{"compound": "hydroxylated α-Al₂O₃(0001) slab carrying 15.3 bridging OH groups per square nanometer of surface", "system": "Zr atom (bonded to 4 F, and to 3 O of the surface) of intact adsorbed ZrF4, areal coverage of 0.73 per square nanometer", "method": "r²SCAN+rVV10", "shortest Zr–F bond [Å]": 1.92, "max. Zr-F bond distance [Å]": 2.00, "length of the shortest bond from zirconium to surface oxygen [Å]": 2.38, "longest adsorbate–surface Zr–O bond [Å]": 2.42, "vertical offset Δz from the highest non-H atom of the pre-adsorption surface [Å]": 1.9}